First-principles data

PBEsol gives Pb3MgS4 [R-3m] a shear modulus (Hill average) of 31.84 GPa, a Young's modulus (Hill average) of 81.86 GPa, an elastic constant C11 of 97.84 GPa, an elastic constant C12 of 41.27 GPa and an elastic constant C13 of 48.95 GPa.